Calculated properties

| formula | space group | method | remark | result |
|---|---|---|---|---|
| Ba2La2O5 | P4/mmm | DFT (r2SCAN) | doubtful | hole mass (harmonic mean over directions) 1.011 m_e |
| NiGe (nickel germanide) | C2/m | hybrid DFT (HSE06) | - | theoretical band gap 0.00 eV |